Al (Fm-3m), I trapped at a vacancy, vacancies in equilibrium, under 1 bar of I2, if no compound forms by RPBE on rescaled r²SCAN geometries (remark: not checked against measurements) → log10 of the iodine solubility (atoms per host atom) at 100 °C -46.8, log10 of the iodine solubility (atoms per host atom) at 400 °C -27.9, log10 of the iodine solubility (atoms per host atom) at 800 °C -19.1